Calculated properties

crystal	space group	method	ΔE$_{f}$ [eV per atom]
Sn$_{3}$GeSe$_{4}$	Imma	PBEsol	-0.37
MnRu$_{2}$Co	Imm2	PET-OMat-S (machine-learned potential)	0.18